PBE+D3 predicts that pyrophanite (MnTiO3) (R-3) (remark: D3 may have made this false) has a formation energy per atom of -2.47 eV atom⁻¹. As measured, it has a formation enthalpy of -1355.6 kJ/mol, or -2.81 eV/atom (298 K).